Q: What does the learned potential PET-MAD, at its own relaxed structure and not DFT's give for Sr₂Ga₂Te₅ (Pna2₁, no. 33)?
A: The volume in a learned potential, at its own relaxed structure is 34.53 Å³ per atom, the formation energy in a learned potential, at its own relaxed structures is -1.132 eV per atom and the energy above rivals in a learned potential, at its own relaxed structures is 36 meV per atom.

Q: What does r2SCAN give for CaVC (Cmme, no. 67)?
A: The density is 2.77 g/cm³, the energy above competing phases is 90 meV/atom, the cohesive energy is 5.13 eV/atom and the states at Fermi level is 0.74 per eV per atom.

Task: estimate the r2SCAN+rVV10 result for GaCrGeS₅ (Cmc2₁, no. 36).
Answer: volume 22.6 Å³/atom

Task: estimate the r2SCAN result for the (112) surface of Ni5AlP (P4/mmm) (no spin).
Answer: surface energy 2.05 J/m2

Task: estimate the r2SCAN result for Li2MgTi3Sb2Te3 (P63mc).
Answer: energy of formation -0.75 eV/atom

Task: estimate the r2SCAN result for TiMnSb (001) (P4/nmm, no. 129).
Answer: surface energy 0.68 J/m2

Task: estimate the the RPA on the bulk modulus (on r2SCAN's orbitals) result for TaNbOs₈ (C2, no. 5).
Answer: bulk modulus by the RPA 360 GPa

Task: estimate the r2SCAN+rVV10 result for TiSn2As4 (P21/m).
Answer: volume 21.0 Å³/atom